Calculated properties

## Zr₆CrSi₂ (space group P6̄2m)
r²SCAN results
Fermi-level density of states: 0.79 per eV per atom

## Mn₂Co₂NiPtGa₂ (space group P4̄m2)
r²SCAN results
unscreened Drude ħω_p: 5.29 eV
lowest plasmon energy: 15.08 eV
α_s (opaque sample): 48 %
light transmittance τ_v of a 10 nm layer: 24 %
width of the hyperbolic frequency range: 0.00 eV
mean interband ε″ (800–2500 nm): 10

## CuNbN₂ (space group R3̄m)
r²SCAN results
number of 3d electrons per copper atom in filled states: 9.6
occupied Cu 3d band center relative to the valence band maximum: -2.04 eV
number of 4d electrons per niobium atom in filled states: 2.8
occupied Nb 4d band center relative to the valence band maximum: -4.52 eV
number of 2p electrons per nitrogen atom in filled states: 4.2
occupied N 2p band center relative to the valence band maximum: -3.96 eV

## TaNb3Ru4 (space group P4/mmm)
r²SCAN results
reflection dip wavelength λ_dip: 570 nm
dip reflectance: 53 %

## RbAuUSeS2 (space group Cmcm)
r2SCAN+rVV10 results
occupied U 5f band center relative to the valence band maximum: -0.81 eV
number of 4p electrons per selenium atom in filled states: 4.6
occupied Se 4p band center relative to the valence band maximum: -3.07 eV
number of 3p electrons per sulfur atom in filled states: 4.6
occupied S 3p band center relative to the valence band maximum: -3.19 eV

## V₄GaPN₂ (space group P6̄m2)
r²SCAN results
remark: metallic, and in good metals electrons carry most of the heat
bulk-to-shear modulus ratio: 1.64
longitudinal elastic wave velocity (v_l): 7.46 km/s
transverse elastic wave velocity v_t: 4.33 km/s
mean acoustic wave velocity: 4.80 km/s
θ_Debye: 636 K
κ_ph,min: 1.8 W/mK

## Hf₄W₂C₃P₃ (space group C2/c)
r²SCAN results
number of 5d electrons per hafnium atom in filled states: 3.0
number of 5d electrons per tungsten atom in filled states: 4.8
W 5d-band center vs. E_F (occupied states): -3.92 eV
number of 2p electrons per carbon atom in filled states: 3.3
C 2p-band center vs. E_F (occupied states): -4.63 eV
number of 3p electrons per phosphorus atom in filled states: 3.7

## Ag4Au7Al (space group P-3m1)
r²SCAN results
unscreened Drude ħω_p: 7.30 eV
lowest unscreened intraband plasma energy over electric-field directions: 6.35 eV
localised surface plasmon Q factor (−ε_1/ε_2) for 633 nm light: 2.8
α_s (opaque sample): 20 %
light transmittance τ_v of a 10 nm layer: 47 %
width of the hyperbolic frequency range: 0.00 eV

## TiRhSi₂ (space group Pnma)
r²SCAN results
ω_p: 2.58 eV
root-mean-square Fermi velocity: 2.77 ×10⁵ m/s
ρλ: 21.8 ×10⁻¹⁶ Ω m²
smallest intraband plasma frequency: 1.57 eV
maximum plasma frequency: 3.68 eV
ρλ product along the best axis: 11.2 ×10⁻¹⁶ Ω m²

## LaPt₄In₆ (space group I4̄2m)
r²SCAN results
ω_p: 2.77 eV
root-mean-square Fermi velocity: 6.20 ×10⁵ m/s
ρλ: 40.2 ×10⁻¹⁶ Ω m²
smallest intraband plasma frequency: 2.21 eV
maximum plasma frequency: 3.01 eV
ρλ product along the best axis: 34.7 ×10⁻¹⁶ Ω m²

## TiNiZnAl (space group F4̄3m)
r²SCAN results
ε_2^inter(0.5 eV): 4.7
ε_2^inter(0.75 eV): 6.8
ε_2^inter(1 eV): 25
ε_2^inter(1.25 eV): 31
ε_2^inter(1.5 eV): 21
ε_2^inter(2 eV): 15

## Cu2Ga (space group Pnma)
r²SCAN results
copper 3d density of states at the Fermi energy per eV per copper atom: 0.083
gallium 4s density of states at the Fermi energy per eV per gallium atom: 0.068
gallium 4p density of states at the Fermi energy per eV per gallium atom: 0.35

## beta-cadmium diphosphide (space group P4₃2₁2)
r²SCAN results
Bader partial charge averaged over Cd sites: 0.64 e
Bader partial charge averaged over P sites: -0.32 e

## Zn₃Al (space group C2/m)
r²SCAN results
width of the hyperbolic frequency range: 0.00 eV
mean interband ε″ (800–2500 nm): 50

## copper nickel tin sulfide (space group C2)
r²SCAN results
copper 3d density of states at the Fermi energy per eV per copper atom: 0.066
nickel 3d density of states at the Fermi energy per eV per nickel atom: 0.36
tin 5s density of states at the Fermi energy per eV per tin atom: 0.005
tin 5p density of states at the Fermi energy per eV per tin atom: 0.029
sulfur 3p density of states at the Fermi energy per eV per sulfur atom: 0.064

## RbCuRuF₆ (space group C2/c)
r²SCAN results
conduction-band effective mass: 25.00 m_e

## Bi₃AlO₆ (space group Cmc2₁)
GW (G0W0@r2SCAN) results
calculated min. direct gap: 4.32 eV
QP renormalization factor Z_VBM: 0.76
spectral weight of the quasiparticle peak at the CBM: 0.82
calculated E_g (with SOC): 3.48 eV
calculated lowest direct energy gap with spin–orbit effects: 3.59 eV

## Fe₅Al₂SiB₂ (space group Pm)
r²SCAN results
number of 3d electrons per iron atom in filled states: 7.0
Fe 3d-band center vs. E_F (occupied states): -2.32 eV
number of 3p electrons per aluminum atom in filled states: 2.2
Al 3p-band center vs. E_F (occupied states): -4.87 eV
number of 3p electrons per silicon atom in filled states: 2.9
Si 3p-band center vs. E_F (occupied states): -4.87 eV

## Sc₈RhCu₂ (space group C2/m)
r²SCAN results
maximum spin moment within an atomic sphere: 0.15 Bohr magnetons

## LaPdPtGe₂ (space group P4/nmm)
r²SCAN results
unsigned quadrupole coupling constant (QCC) of Pd: 43.5 MHz
maximum palladium nuclear quadrupole resonance (NQR) frequency: 13.0 MHz

## C₆H₆Br₂O₃ (space group C2/c)
r2SCAN+rVV10 results
Bader partial charge averaged over C sites: 0.19 e
Bader partial charge averaged over H sites: 0.46 e
Bader partial charge averaged over O sites: -1.24 e
Bader partial charge averaged over Br sites: -0.06 e

## SrZnTeO5 (space group C2/c)
r²SCAN results
electric field gradient (EFG) V_zz at strontium nuclei: 12.6 ×10²¹ V/m²
η_Q(Sr): 0.15
unsigned quadrupole coupling constant (QCC) of Sr: 92.7 MHz
maximum strontium nuclear quadrupole resonance (NQR) frequency: 15.4 MHz
electric field gradient (EFG) V_zz at zinc nuclei: 2.83 ×10²¹ V/m²
η_Q(Zn): 0.47

## SrBiFeTiO6 (space group R3)
r2SCAN+U results
absolute local spin moment on Fe including SOC: 3.97 Bohr magnetons

## C₈H₉FN₆O (space group P1̄)
r2SCAN+rVV10 results
H–N nearest-neighbor distance: 1.02 Å
C–H nearest-neighbor distance: 1.08 Å
C–O nearest-neighbor distance: 1.25 Å
C–N nearest-neighbor distance: 1.33 Å
C–F nearest-neighbor distance: 1.35 Å

## CoAuSe₄ (space group P2/m)
HSE results
calculated min. direct gap: 1.08 eV
calculated E_g (with SOC): 0.26 eV
calculated lowest direct energy gap with spin–orbit effects: 1.05 eV

## platinum disulfide (space group Fd3̄m)
r²SCAN results
electron density-of-states effective mass: 1.4 m_e
CB effective density of states at 300 K: 4.2e+19 per cm³
energy separation to the next conduction band: 0.00 eV
effective hole mass: 2.2 m_e
hole density-of-states effective mass: 14 m_e
valence-band effective DOS at 300 K: 1.3e+21 per cm³

## NdCoSi₂ (space group Cmcm)
r²SCAN results
ΔE_f: -0.71 eV/atom

## AgInTeS4 (space group Imma)
r²SCAN results
electric field gradient (EFG) V_zz at silver nuclei: -2.31 ×10²¹ V/m²
η_Q(Ag): 0.98
electric field gradient (EFG) V_zz at indium nuclei: 4.55 ×10²¹ V/m²
η_Q(In): 0.52
unsigned quadrupole coupling constant (QCC) of In: 84.9 MHz
maximum indium nuclear quadrupole resonance (NQR) frequency: 13.8 MHz

## KAc₂(IO₆)(O₂) (space group P2/m)
r2SCAN + spin-orbit coupling results
valence-band spin splitting: 0.00 meV
valence-band spin-splitting coefficient α: 0.00 eV Å
spin splitting of the conduction band: 0.00 meV
spin-splitting parameter α of the conduction band: 0.00 eV Å

## Ca2PtPuO6 (space group C2/m)
r²SCAN results
ΔE_f: -2.56 eV/atom

## Ti₃CP (space group Cmcm)
r²SCAN results
Fermi-level density of states: 0.45 per eV per atom

## CaMg30NiO32 (space group P4/mmm)
r2SCAN+U results
bulk-to-shear modulus ratio: 1.27
longitudinal elastic wave velocity (v_l): 9.59 km/s
transverse elastic wave velocity v_t: 5.94 km/s
mean acoustic wave velocity: 6.55 km/s
θ_Debye: 923 K
κ_ph,min: 2.7 W/mK